Al2SiO5 on GaN(0001), Ga atom (bonded to 1 F at 1.84 Å and 3 N at 1.92 to 1.94 Å; bonded to the added F; 1.0 Å into the GaN from the interface at the Ga face (0001) of GaN) at a Ga dangling bond (backed by three N) with added F (charge 0; 0.2 Å into the GaN from the interface at the Ga face (0001) of GaN) in a stack
functional: PBEsol ΔSCF on HSE06 geometries
remark: atoms' shifts narrowly missed their lab check; one small model of the interface
core-level Ga 2p binding-energy shift (relative to the mean line inside the GaN without the defect): 0.47 eV
initial-state part of the Ga 2p shift (relative to the mean line inside the GaN without the defect): 0.13 eV
final-state (screening) part of the Ga 2p shift (relative to the mean line inside the GaN without the defect): 0.34 eV

H2O on Mo(321) with 7.2 preadsorbed Br atoms per nm², in-plane cell area 1.11 nm²
functional: RPBE//rev-vdW-DF2
remark: the same calculation in rev-vdW-DF2 missed its lab check on clean surfaces
adsorption energy (negative if bound): -0.13 eV
change in adsorption energy from the clean surface (positive if weaker): 0.34 eV

a-InZnO (In:Zn = 1:2), In atom (with a share of the trapped electrons; neighbours O at 2.16, 2.21, 2.24 and 2.25 Å; nearest metal Zn at 2.88 Å; 3.12 Å from the defect) at interstitial H (charge -1; as a hydroxyl; nearest metals Zn at 2.4 Å, Zn at 2.4 Å, In at 2.6 Å, In at 2.7 Å and Zn at 2.7 Å)
functional: r2SCAN meta-GGA
remark: not checked against measurements; a learned potential made the glass; it may ionize in a larger cell; metals trap two of the electrons, and in HSE06 such forms are almost never as stable as charge +1; includes a lasting rearrangement of the glass; without the cell's charged background, about 0.2 eV higher per unit of positive charge; with the core hole its sign may differ
initial-state In 1s binding-energy shift (relative to its element's mean in the defect-free film): 0.27 eV
initial-state In 1s binding-energy shift (relative to the same atom without the defect): 0.13 eV

amorphous mixed oxide of indium, gallium and zinc in the atomic proportions 2:3:1, O atom (of those within 4 Å) whose 1s level changes most at an O vacancy holding two H (charge 0)
functional: HSE06 ΔSCF on r2SCAN geometries
remark: not checked against measurements; a learned potential made the glass; some sites include a lasting rearrangement of the glass
core-level O 1s binding-energy shift (relative to its element's mean in the defect-free film, mean over 8 sites): -0.15 eV
core-level O 1s binding-energy shift (relative to its element's mean in the defect-free film, lowest of 8 sites): -1.16 eV
core-level O 1s binding-energy shift (relative to its element's mean in the defect-free film, highest of 8 sites): 0.30 eV
scatter (1σ) of the core-level O 1s binding-energy shift (over 8 sites): 0.46 eV

interstitial H in amorphous In-Ga-Sn oxide (In:Ga:Sn = 4:1:1), 155-atom sample no. 3, Fermi level at the conduction band minimum, against ½H2
functional: r2SCAN meta-GGA
remark: a learned potential made the glass; not checked against measurements
formation energy at the most stable site (charge +1): -1.51 eV
formation energy at the most stable site (charge -1, counting only the hydride at -1): 1.35 eV

beta-silicon nitride (P63/m, #176), carbon substituting for silicon (C(Si)), total spin moment of 0 μB in the 0 charge state and 1 μB in the -1 charge state
functional: r2SCAN meta-GGA
remark: one charge is never the lowest (negative U); from an extrapolated curve; such values missed their lab check
relaxation energy (charge -1, from the geometry of charge 0): 1.94 eV
Huang Rhys factor (charge -1, from the geometry of charge 0): 43

the reaction Rh(CH2CHCH2)(CO)2* → Rh(CH2CHCH)(CO)2* + H* on Al/Rh-terminated RhAl(110) precovered with 7.9 H per nm², 1.01 nm² cell
functional: harmonic transition-state theory on rev-vdW-DF2
remark: this method missed its lab check on clean surfaces' barriers; may be too fast, as any rise to the separated fragments isn't counted
log10 of the forward rate constant in s⁻¹ (200 °C): -3.9
log10 of the forward rate constant in s⁻¹ (300 °C): -0.8
log10 of the forward rate constant in s⁻¹ (400 °C): 1.3
log10 of the reaction probability per collision from the gas (300 °C, if the layer doesn't block it): -0.7

N on O's site near the interface of amorphous Al2O3 on amorphous InGa3Zn2O8, 1.8 Å into the amorphous Al2O3 from interface 1, at a site bonded to 2 Al + 1 Ga
functional: HSE06 hybrid DFT
remark: one site in one model; a metastable level; includes a wider rearrangement of the stack; this method missed its lab check
transition level above valence band of amorphous InGa3Zn2O8 (+2/0): 1.88 eV